Q: What does r²SCAN give for ζ-Ti₄N₃?
A: The relative increase in electrical resistivity with temperature at room temperature is 0.46 % per K, the 77 K resistivity is 2.5 μΩ cm, the electrical resistivity ρ at room temperature of a 8 nm wire oriented along the most favourable of the three axes is 45 μΩ cm, the electronic mean free path λ at room temperature weighted by contribution to the current is 3.7 nm, the Drude relaxation time at room temperature is 9.2 fs and the electronic contribution to the thermal conductivity at room temperature (Wiedemann–Franz law) is 18 W m⁻¹ K⁻¹.

Task: estimate the PBEsol + spin-orbit coupling result for Mg2 Pt1 (space group I4/mcm, #140).
Answer: relative increase in electrical resistivity with temperature at room temperature 0.37 % per K, 77 K resistivity 1.4 μΩ cm, electrical resistivity ρ at room temperature of a 8 nm wire oriented along the most favourable of the three axes 35 μΩ cm, electronic mean free path λ at room temperature weighted by contribution to the current 22 nm, Drude relaxation time at room temperature 25 fs and electronic contribution to the thermal conductivity at room temperature (Wiedemann–Franz law) 78 W m⁻¹ K⁻¹

Task: estimate the r²SCAN result for Pt2Mo-type VNi2 (space group Immm).
Answer: relative increase in electrical resistivity with temperature at room temperature 0.38 % per K, 77 K resistivity 1.6 μΩ cm, electrical resistivity ρ at room temperature of a 8 nm wire oriented along the most favourable of the three axes 13 μΩ cm, electronic mean free path λ at room temperature weighted by contribution to the current 5.7 nm, Drude relaxation time at room temperature 12 fs and electronic contribution to the thermal conductivity at room temperature (Wiedemann–Franz law) 51 W m⁻¹ K⁻¹

Q: What does r²SCAN give for In6 La1 Y5 (space group Immm, #71)?
A: The relative increase in electrical resistivity with temperature at room temperature is 0.34 % per K, the 77 K resistivity is 8.1 μΩ cm, the electrical resistivity ρ at room temperature of a 8 nm wire oriented along the most favourable of the three axes is 59 μΩ cm, the electronic mean free path λ at room temperature weighted by contribution to the current is 7.4 nm, the Drude relaxation time at room temperature is 11 fs and the electronic contribution to the thermal conductivity at room temperature (Wiedemann–Franz law) is 19 W m⁻¹ K⁻¹.

Q: What does r²SCAN give for As1 S5 Sc5 (space group C2/m, #12)?
A: The relative increase in electrical resistivity with temperature at room temperature is 0.39 % per K, the 77 K resistivity is 2.5 μΩ cm, the electrical resistivity ρ at room temperature of a 8 nm wire oriented along the most favourable of the three axes is 36 μΩ cm, the electronic mean free path λ at room temperature weighted by contribution to the current is 8.7 nm, the Drude relaxation time at room temperature is 14 fs and the electronic contribution to the thermal conductivity at room temperature (Wiedemann–Franz law) is 29 W m⁻¹ K⁻¹.

Task: estimate the PBEsol + spin-orbit coupling result for In1 Ir1 Ru1 Y2 (space group Imm2, #44).
Answer: relative increase in electrical resistivity with temperature at room temperature 0.35 % per K, 77 K resistivity 9.6 μΩ cm, electrical resistivity ρ at room temperature of a 8 nm wire oriented along the most favourable of the three axes 69 μΩ cm, electronic mean free path λ at room temperature weighted by contribution to the current 5.0 nm, Drude relaxation time at room temperature 11 fs and electronic contribution to the thermal conductivity at room temperature (Wiedemann–Franz law) 14 W m⁻¹ K⁻¹

Q: What does PBEsol + spin-orbit coupling give for half-Heusler MgCuSb (space group F-43m)?
A: The relative increase in electrical resistivity with temperature at room temperature is 0.36 % per K, the 77 K resistivity is 3.5 μΩ cm, the electronic mean free path λ at room temperature weighted by contribution to the current is 23 nm, the Drude relaxation time at room temperature is 32 fs, the electronic contribution to the thermal conductivity at room temperature (Wiedemann–Franz law) is 36 W m⁻¹ K⁻¹ and the plasma energy ħω_p is 2.7 eV.

Q: What does r²SCAN give for Hf3AlN (space group Cmcm)?
A: The relative increase in electrical resistivity with temperature at room temperature is 0.38 % per K, the 77 K resistivity is 4.5 μΩ cm, the electrical resistivity ρ at room temperature of a 8 nm wire oriented along the most favourable of the three axes is 20 μΩ cm, the electronic mean free path λ at room temperature weighted by contribution to the current is 5.4 nm, the Drude relaxation time at room temperature is 10 fs and the electronic contribution to the thermal conductivity at room temperature (Wiedemann–Franz law) is 24 W m⁻¹ K⁻¹.

Task: estimate the r²SCAN result for As2 Ba2 N1 Ru2 (space group C2/m, #12).
Answer: relative increase in electrical resistivity with temperature at room temperature 0.38 % per K, 77 K resistivity 11 μΩ cm, electrical resistivity ρ at room temperature of a 8 nm wire oriented along the most favourable of the three axes 78 μΩ cm, electronic mean free path λ at room temperature weighted by contribution to the current 4.1 nm, Drude relaxation time at room temperature 9.9 fs and electronic contribution to the thermal conductivity at room temperature (Wiedemann–Franz law) 8.9 W m⁻¹ K⁻¹

Task: estimate the r²SCAN result for Ti8AlC4 (space group I4/m).
Answer: relative increase in electrical resistivity with temperature at room temperature 0.44 % per K, 77 K resistivity 3.8 μΩ cm, electrical resistivity ρ at room temperature of a 8 nm wire oriented along the most favourable of the three axes 36 μΩ cm, electronic mean free path λ at room temperature weighted by contribution to the current 4.0 nm, Drude relaxation time at room temperature 13 fs and electronic contribution to the thermal conductivity at room temperature (Wiedemann–Franz law) 14 W m⁻¹ K⁻¹

Q: What does r²SCAN give for Pd2As (space group Cmc21)?
A: The relative increase in electrical resistivity with temperature at room temperature is 0.34 % per K, the 77 K resistivity is 19 μΩ cm, the electrical resistivity ρ at room temperature of a 8 nm wire oriented along the most favourable of the three axes is 110 μΩ cm, the electronic mean free path λ at room temperature weighted by contribution to the current is 3.2 nm, the Drude relaxation time at room temperature is 6.7 fs and the electronic contribution to the thermal conductivity at room temperature (Wiedemann–Franz law) is 8.7 W m⁻¹ K⁻¹.

Q: What does r²SCAN give for Ge1 Pd5 Ti1 (space group P4/mmm, #123)?
A: The relative increase in electrical resistivity with temperature at room temperature is 0.36 % per K, the 77 K resistivity is 3.6 μΩ cm, the electrical resistivity ρ at room temperature of a 8 nm wire oriented along the most favourable of the three axes is 61 μΩ cm, the electronic mean free path λ at room temperature weighted by contribution to the current is 18 nm, the Drude relaxation time at room temperature is 29 fs and the electronic contribution to the thermal conductivity at room temperature (Wiedemann–Franz law) is 31 W m⁻¹ K⁻¹.